Computed values

According to PBE0-D3(BJ)//ωB97X-D3(BJ), PH2⁻ formation by electron attachment to gas-phase PH2Br with loss of a neutral bromine atom (remark: not checked against measurements) has a reaction threshold energy from thermochemistry at 0 K of 1.60 eV. According to r2SCAN-D4//ωB97X-D3(BJ), the gas-phase dissociative electron attachment e⁻ + Hf(NEt2)3 → Hf(NEt2)2⁻ + NEt2 (remark: not checked against measurements) has a reaction threshold energy from thermochemistry at 0 K of 3.75 eV. At the CCSD(T)//ωB97X-D3(BJ) level, the electron-attachment-induced cleavage of vapor-phase ZrOF2 into neutral ZrF2 and the atomic oxygen anion (remark: not checked against measurements; a ground state's spin is unsure) shows a reaction threshold energy from thermochemistry at 0 K of 6.21 eV. According to PBE0-D3(BJ)//ωB97X-D3(BJ), gas-phase formation of the bare Nb⁺ ion via e⁻ + Nb(NH2) → Nb⁺ + NH2 + 2e⁻ (remark: not checked against measurements; an atom's spin-orbit lowering may be too small) has a reaction threshold energy from thermochemistry at 0 K of 10.67 eV. According to CCSD(T)//ωB97X-D3(BJ), the gas-phase dissociative ionization e⁻ + CH2=CF → CF + CH2⁺ + 2 e⁻ (parent molecule: 1-fluorovinyl radical) (remark: not checked against measurements) has a reaction threshold energy from thermochemistry at 0 K of 15.63 eV. According to r2SCAN-D4//ωB97X-D3(BJ), the gas-phase ion-pair formation e⁻ + SiEt2Cl2 → SiEt2Cl⁺ + Cl⁻ + e⁻ (remark: not checked against measurements) has a reaction threshold energy from thermochemistry at 0 K of 7.88 eV. According to ωB97M-V//ωB97X-D3(BJ), the gas-phase dissociative electron attachment e⁻ + Mo(NtBu)F → MoF⁻ + NtBu (remark: not checked against measurements; a ground state's spin is unsure) has a reaction threshold energy from thermochemistry at 0 K of 3.79 eV. According to B2GP-PLYP-D3(BJ)//ωB97X-D3(BJ), the gas-phase electron-impact dissociative ionization e + SiCl2(AsH3) → SiCl2⁺ + AsH3 + 2e (remark: not checked against measurements) has a reaction threshold energy from thermochemistry at 0 K of 9.76 eV. At the ωB97M-V//ωB97X-D3(BJ) level, the gas-phase ion-pair formation e⁻ + BMe(OH) → B(OH)⁺ + CH3⁻ + e⁻ (remark: not checked against measurements) shows a reaction threshold energy from thermochemistry at 0 K of 11.95 eV. At the r2SCAN-D4//ωB97X-D3(BJ) level, the electron-impact fragmentation of RuI2(CO) gas into the cation RuI(CO)⁺ and the atomic anion I⁻ (remark: not checked against measurements) shows a reaction threshold energy from thermochemistry at 0 K of 7.71 eV. According to ωB97M-V//ωB97X-D3(BJ), HfCl3(C2H4)⁻ formation by electron attachment to gas-phase HfCl4(C2H4) with loss of a neutral chlorine atom (remark: not checked against measurements) has a reaction threshold energy from thermochemistry at 0 K of 1.71 eV. According to CCSD(T)//ωB97X-D3(BJ), the gas-phase DI channel e⁻ + ReOF → 2e⁻ + ReO⁺ + F (remark: not checked against measurements; some of this molecule's thresholds have a large triples correction; a ground state's spin is unsure) has a reaction threshold energy from thermochemistry at 0 K of 14.27 eV.